{"compound": "KNa3Cr4Te8", "space_group": "R-3m, #166", "method": "r²SCAN+rVV10", "magnetic moment [μB/atom]": 0.8}
{"compound": "Y3HfPt4PbBi3", "space_group": "P-43m, #215", "method": "r2SCAN", "E_f [eV/atom]": -1.1}
{"compound": "Mn2Au3Si", "space_group": "P2_1/m, #11", "method": "r2SCAN", "D_calc [g/cm³]": 11.90, "E_compound − E_competing phases [meV per atom]": 70, "cohesion energy [eV/atom]": 3.78, "total DOS at the Fermi energy [per eV per atom]": 0.29}
{"compound": "Cr4Si3", "space_group": "P-1, #2", "method": "r2SCAN", "V/N [Å³ per atom]": 12}
{"compound": "InRhTiO5", "space_group": "P21/c", "method": "r2SCAN", "V/N [Å³ per atom]": 11}
{"compound": "WAlCN", "space_group": "P6_3mc, #186", "method": "r2SCAN", "bulk modulus K [GPa]": 324}
{"compound": "SrSb2Te4", "space_group": "P3_121, #152", "method": "r²SCAN+rVV10", "magnetic moment [μB/atom]": 0.0}
{"compound": "HoNiPb2", "space_group": "Cmcm, #63", "system": "nonmagnetic calculation", "method": "r2SCAN", "V/N [Å³ per atom]": 24}
{"compound": "Nb8V3N12", "space_group": "R-3m, #166", "method": "r2SCAN", "E_f [eV/atom]": -1.3}
{"compound": "In4WO5", "space_group": "P4/nmm, #129", "method": "r2SCAN", "V/N [Å³ per atom]": 18}
{"compound": "Y2CoTi2N5", "space_group": "C2/c, #15", "method": "r2SCAN", "max. atomic moment [Bohr magnetons]": 2.00, "magnetization [T]": 0.00, "absolute spin polarisation at the Fermi level [%]": 0.00, "energy change from FM to the most stable non-FM ordering [meV per magnetic atom]": -10}
{"compound": "TiWN3", "space_group": "Imm2, #44", "method": "r2SCAN", "V/N [Å³ per atom]": 11}
{"compound": "Hf5Ti2B2", "space_group": "P-6m2", "method": "r2SCAN", "V/N [Å³ per atom]": 17}
{"compound": "Mg5SeS4", "space_group": "I4/mmm, #139", "method": "r2SCAN", "bulk modulus K [GPa]": 76}
{"compound": "TiIrO4", "space_group": "Cmmm, #65", "method": "r2SCAN", "V/N [Å³ per atom]": 11}
{"compound": "Ca4Nd4Cu3Al2O16", "space_group": "I4/mmm, #139", "method": "r2SCAN", "remark": "4f moments left out", "max. atomic moment [Bohr magnetons]": 0.49, "magnetization [T]": 0.00, "energy change from FM to the most stable non-FM ordering [meV per magnetic atom]": -63}